bixbyite In2O3 in Ia-3, vacancy of In, charge +2, spin 3/2, on the In site with 6 O at a mean 2.19 Å, about C2 symmetry, nucleus: In with 6 O at 2.13 to 2.23 Å, 2.18 Å from the atom with the most spin, mean of 2 alike
functional: PBEsol on HSE06 geometries
remark: a lower, rearranged state exists; the state is in doubt; the ground state is unsure; not a gapped ground state in this method; the isotropic part lacks core polarization
A$_{iso}$(¹¹⁵In): -36.3 MHz
¹¹⁵In anisotropic HF coupling A$_{aniso}$ (A∥ = A$_{iso}$ + 2A_aniso): -0.54 MHz